First-principles data

Cu3Hg2Ag2Pt (Pmmm, #47) by SevenNet-0 (machine-learned potential) (remark: doubtful: the cell and its end members may not have kept one structure) => ΔH_mix relative to PtHg4Cu3 (Pmmm) and PtAg4Cu3 (Pmmm) -24.44 meV per atom